formula  system  functional  remark  surface binding energy of the solute relative to a substitutional site in bulk Mo, negative for binding, at the most stable site on either fracture surface [eV]
V at the bcc Mo Σ5 (210)[001] symmetric tilt GB  A = 0.89 nm² per solute  r²SCAN  not checked against measurements; the fracture surfaces are metastable  -0.09